rev-vdW-DF2 predicts that the reaction RuH* → Ru* + H* on Ru/Si-terminated CsCl-type RuSi(110) has a Ru-H distance in the transition state (breaking bond) of 2.03 Å, a magnitude of the transition state's imaginary frequency (rigid slab) of 105 cm-1, a net Bader charge on the adsorbate in the transition state of -0.77 e and a zero-point correction to the forward barrier of -0.08 eV.
rev-vdW-DF2 predicts that RuH(PF2)(PF3)2(ads) → Ru(PF2)(PF3)2(ads) + H(ads) on the Ru(0001) surface has a Ru-H distance in the transition state (breaking bond) of 2.98 Å, a magnitude of the transition state's imaginary frequency (rigid slab) of 393 cm-1, a net Bader charge on the adsorbate in the transition state of -0.46 e and a zero-point correction to the forward barrier of -0.05 eV.